DFT results

Task: estimate the r2SCAN+rVV10, with independent particles result for LaCu2In2 (P4/nmm).
Answer: extinction coefficient k of the film at 193 nm 2.07 and refractive index n of the film at 193 nm 1.10

Q: What does r2SCAN with the gap of HSE06, with independent particles give for Bi6IrO12 (R-3)?
A: The extinction coefficient k of the film at 193 nm is 1.55 and the refractive index n of the film at 193 nm is 2.34.

Task: estimate the r2SCAN+U with the gap of HSE06, with independent particles result for double perovskite strontium copper tellurate.
Answer: extinction coefficient k of the film at 193 nm 0.48 and refractive index n of the film at 193 nm 2.05

Q: What does r2SCAN with the gap of HSE06, with independent particles give for SrCaSi (Pnma)?
A: The extinction coefficient k of the film at 193 nm is 1.46 and the refractive index n of the film at 193 nm is 1.13.

Task: estimate the r2SCAN, with independent particles result for Pr5Sn3 (I4/mcm).
Answer: extinction coefficient k of the film at 193 nm 2.13, refractive index n of the film at 193 nm 0.97 and thickness for OD 3 at 193 nm 53 nm

Task: estimate the r2SCAN with the gap of HSE06, with independent particles result for CdAl4As4Se (R3m).
Answer: extinction coefficient k of the film at 193 nm 2.62 and refractive index n of the film at 193 nm 1.83

Task: estimate the r2SCAN+rVV10, with independent particles result for In3Te2Se2 (C2/m).
Answer: extinction coefficient k of the film at 193 nm 1.93, refractive index n of the film at 193 nm 1.25 and thickness for OD 3 at 193 nm 57 nm

Task: estimate the r2SCAN with the gap of HSE06, with independent particles result for Ga2SiSe (I-42d).
Answer: extinction coefficient k of the film at 193 nm 2.70 and refractive index n of the film at 193 nm 1.61